DFT results

* m-ZrO2, tantalum dopant on a zirconium site neighboring an oxygen vacancy, charge 0, spin 1/2, on the O site with 4 Zr at a mean 2.21 Å, about C1 symmetry, nucleus: Zr with 6 O at 2.04 to 2.31 Å, 3.32 Å from the atom with the most spin: hybrid DFT (HSE06) (remark: not checked against measurements) quadrupole coupling eQVzz/h of ⁹¹Zr -28.1 MHz, field-gradient asymmetry η 0.81
* HfZrO4 (space group Pc), La on Hf's site next to W on Hf's site, polar orthorhombic phase, Hf and Zr in alternate (001) planes, charge -2, spin 3/2, about C1 symmetry, nucleus: Zr with 7 O at 2.08 to 2.22 Å, 3.43 Å from the atom with the most spin: PBEsol on HSE06 geometries (remark: not checked against measurements; the sign means little, as η is near 1) quadrupole coupling eQVzz/h of ⁹¹Zr -19.5 MHz